Calculated properties

r²SCAN+rVV10 gives a free-standing (001) film of 8 cation layers cut from polar orthorhombic (Pca21) ZrO2 (polar axis c, bare, faces named by its polarization as cut) (remark: not checked against measurements; the film left that phase as it relaxed, and what it became depends on the search) a mean cation Bader charge in cation layer 1 (counted from the polarization's positive face) of 2.60 e, a mean cation Bader charge in cation layer 2 (counted from the polarization's positive face) of 2.67 e, a mean cation Bader charge in cation layer 3 (counted from the polarization's positive face) of 2.67 e, a mean cation Bader charge in cation layer 4 (counted from the polarization's positive face) of 2.68 e, a mean cation Bader charge in cation layer 5 (counted from the polarization's positive face) of 2.67 e and a mean cation Bader charge in cation layer 6 (counted from the polarization's positive face) of 2.67 e.

r²SCAN+rVV10 predicts that a freestanding HfO2 membrane with (101) faces and 5 cation layers, derived from the tetragonal P42/nmc polymorph (indexed on a 3.6 × 3.6 × 5.2 Å cell, with 5 H2O taken up on each face per 45 Å² cell) (remark: not checked against measurements; it may have no barrier to the lower form; only metastable) has a mean cation Bader charge in cation layer 1 (counted from the surface, mean of both faces) of 2.67 e, a mean cation Bader charge in cation layer 2 (counted from the surface, mean of both faces) of 2.67 e and a mean cation Bader charge in cation layer 3 (counted from the surface, mean of both faces) of 2.67 e.

r²SCAN+rVV10 gives a slab model of the orthorhombic Pca21 Hf0.5Zr0.5O2 (011) surface (free-standing, 8 cation layers) (polar axis c, Hf and Zr in alternate planes, with 1 × (F⁻ added on the positive face and H⁺ added on the negative face) per 37 Å² cell) (remark: not checked against measurements) a mean cation Bader charge in cation layer 1 (counted from the polarization's positive face) of 2.63 e, a mean cation Bader charge in cation layer 2 (counted from the polarization's positive face) of 2.65 e, a mean cation Bader charge in cation layer 3 (counted from the polarization's positive face) of 2.67 e, a mean cation Bader charge in cation layer 4 (counted from the polarization's positive face) of 2.67 e, a mean cation Bader charge in cation layer 5 (counted from the polarization's positive face) of 2.67 e and a mean cation Bader charge in cation layer 6 (counted from the polarization's positive face) of 2.67 e.